Calculated properties

C15 Al₂Ca
functional: r²SCAN
phonon-limited resistivity at 300 K along the most conductive direction (r2SCAN, with any spin-orbit correction): 10.13 micro-ohm cm
electron–phonon resistivity ρe-ph at 300 K times mass density: 25.0 μΩ cm g/cm³

zinc cobaltite in No. 10
functional: r²SCAN
bulk modulus B0: 177 GPa